AlCoSi (No. 216), neutral antisite Al on the Si sublattice, cell size N_atoms = 24; HSE06; density of states N(E) averaged over approximately EF ± 0.4 eV 0.471 states/eV per atom